1. monoclinic ZrO2 (P21/c), Si on Zr's site, net spin 0 μB at charge 0 and 1 μB at charge -1, in a metastable form at charge 0: DD-r2SCAN (remark: from an extrapolated curve; such barriers missed their lab check, and real ones can be far lower) classical capture barrier from the configuration-coordinate curves (electron capture at charge 0) 0.16 eV, Marcus capture barrier (electron capture at charge 0) 0.08 eV
2. beta-Si3N4 (P63/m), carbon–hydrogen defect pair (C_{Si}–H_{i}), N↑ − N↓ equivalent to 1 μB at q = -2 and 0 μB at q = -3, higher-lying local minimum at q = -3: DD-r2SCAN (remark: it has rearranged away from the named sites; one charge is never the lowest (negative U); from an extrapolated curve; such barriers missed their lab check, and real ones can be far lower) classical capture barrier from the configuration-coordinate curves (hole capture at charge -3) 2.31 eV
3. monoclinic HfO2 (P21/c), ruthenium dopant on a hafnium site, net magnetization 3 μB (q = +1), 2 μB (q = 0): DFT (r2SCAN) (remark: the host also self-traps holes; such barriers missed their lab check, and real ones can be far lower) classical capture barrier from the configuration-coordinate curves (hole capture at charge 0) 0.18 eV, Marcus capture barrier (hole capture at charge 0) 0.15 eV
4. Si, carbon–hydrogen defect pair (C_{Si}–H_{i}), net magnetization 1 μB (q = 0), 0 μB (q = -1): DFT (r2SCAN) (remark: one charge would lose its carrier to a band; such barriers missed their lab check, and real ones can be far lower) classical capture barrier from the configuration-coordinate curves (electron capture at charge 0) 0.05 eV, Marcus capture barrier (electron capture at charge 0) 0.05 eV, Marcus capture barrier (hole capture at charge -1) 2.33 eV
5. alpha-quartz SiO2 (P3221), Br on O's site, net spin 0 μB at charge +1 and 1 μB at charge 0: HISS (remark: one vibration describes it poorly; from an extrapolated curve; such barriers missed their lab check, and real ones can be far lower) classical capture barrier from the configuration-coordinate curves (electron capture at charge +1) 0.27 eV, Marcus capture barrier (electron capture at charge +1) 0.08 eV, Marcus capture barrier (hole capture at charge 0) 0.40 eV
6. beta-Ga2O3, carbon dopant on an oxygen site, 3-fold Ga-coordinated O site, mean distance 1.91 Å, total magnetic moment 1 μB for q = +3 and 0 μB for q = +2, metastable configuration for q = +2: DD-r2SCAN (remark: it has rearranged away from the named sites; one charge is never the lowest (negative U); the host also self-traps holes; such barriers missed their lab check, and real ones can be far lower) classical capture barrier from the configuration-coordinate curves (hole capture at charge +2) 0.76 eV, Marcus capture barrier (hole capture at charge +2) 0.37 eV
7. 4H-SiC (P63mc), fluorine–vacancy defect pair (F_{C}–Vac_{Si}), Si on h and C on k, m = 1 μB at charge -2, m = 0 μB at charge -3, q = -3 in a metastable configuration: HISS (remark: such barriers missed their lab check, and real ones can be far lower) classical capture barrier from the configuration-coordinate curves (electron capture at charge -2) 0.00 eV, Marcus capture barrier (electron capture at charge -2) 0.00 eV
8. alpha-Al2O3 (R-3c), rhodium dopant on an aluminum site, net magnetization 1 μB (q = +1), 0 μB (q = 0): HISS (remark: such barriers missed their lab check, and real ones can be far lower) classical capture barrier from the configuration-coordinate curves (hole capture at charge 0) 0.24 eV, Marcus capture barrier (hole capture at charge 0) 0.22 eV
9. GaN, scandium–vacancy defect pair (Sc_{Ga}–Vac_{Ga}), net magnetization 2 μB (q = -1), 1 μB (q = -2): DFT (r2SCAN) (remark: from an extrapolated curve; such barriers missed their lab check, and real ones can be far lower) classical capture barrier from the configuration-coordinate curves (hole capture at charge -2) 0.81 eV
10. InGaZnO4 (P2/m), nitrogen dopant on an oxygen site, ordered cation arrangement, at the O site with 2 Ga and 2 Zn nearest neighbours, mean distance 1.99 Å, net magnetization 1 μB in charge state +2 and 2 μB in charge state +1, metastable structure in charge state +1: HISS (remark: one charge is never the lowest (negative U); from an extrapolated curve; such barriers missed their lab check, and real ones can be far lower) classical capture barrier from the configuration-coordinate curves (electron capture at charge +2) 0.15 eV, Marcus capture barrier (electron capture at charge +2) 0.17 eV, Marcus capture barrier (hole capture at charge +1) 1.72 eV
11. GaAs, platinum dopant on a gallium site, net magnetization 2 μB (q = +1), 3 μB (q = 0): DFT (r2SCAN) (remark: the spin is unsure; such barriers missed their lab check, and real ones can be far lower) classical capture barrier from the configuration-coordinate curves (electron capture at charge +1) 1.28 eV, Marcus capture barrier (electron capture at charge +1) 1.93 eV, Marcus capture barrier (hole capture at charge 0) 0.02 eV